Compound; Symmetry; Functional; Small-sphere absorption in water over the 400–700 nm range [μm²/μm³]; Small-sphere absorption in water over the 700–1350 nm range [μm²/μm³]
BaCaAuTe3; Cmcm; r²SCAN+rVV10; 3.3; 13
CuCr4GeS8; F-43m; r2SCAN; 12; 3.0
Mg3Rh2Cu; P4/mmm; r2SCAN; 22; 4.2
Cu10GaAl6; P-31m; r2SCAN; 12; 4.4
Ta4GeB3; P63/mmc; r2SCAN; 12; 4.7
IrGa5; I4/mcm; r2SCAN; 7.2; 4.6
Hf2NbRh; P4/mmm; r2SCAN; 15; 3.9
ScMgIn6; P4/mmm; r2SCAN; 9.4; 2.1
Ho6FeSb2; P-62m; r²SCAN+rVV10; 17; 6.9
LaRh2Sn; Pmmn; r2SCAN; 17; 4.6
Y3Cu4Zn4; Immm; r2SCAN; 22; 4.0
Ni4ZnB; Immm; r2SCAN; 23; 4.0
LaAl2C2; P-3m1; r2SCAN; 14; 15
La2MgZn4Al3; P-4m2; r2SCAN; 14; 5.6
AgCuS4; P2/c; r2SCAN; 15; 8.6
LiZr5P6; C2/m; r2SCAN; 13; 10
Mg12ZnGa3; P4/mmm; r2SCAN; 7.6; 1.8
Y4CON2; I4/mmm; r2SCAN; 12; 5.9
Mg2Pd2Au7; Immm; r2SCAN; 21; 4.8
SrLa2Ag3; P4/mmm; r2SCAN; 30; 8.6
Ca5Zn2Sn5; Immm; r2SCAN; 12; 4.8
A15 Ta3Sn; -; r2SCAN; 12; 4.5
La2EuSi2; P4/mbm; r2SCAN; 17; 5.1
Y2Cu3ZnGe4; P-4m2; r2SCAN; 13; 5.3
BaCa2Ga2Al3; P63/mmc; r2SCAN; 16; 5.2
La2YInC; P4/mmm; r2SCAN; 18; 5.1
Ta2WCu; P4/mmm; r2SCAN; 12; 4.2
Ca2Pt4CuAl3; P-4m2; r2SCAN; 23; 4.4
Ru5CuSi4; P4/mmm; r2SCAN; 14; 6.7
SrPdAgSi2; I-4m2; r2SCAN; 28; 7.6
Hf4AlP; P4/mcc; r2SCAN; 15; 4.9
Rh2SiBi; Pmc21; r2SCAN; 12; 4.0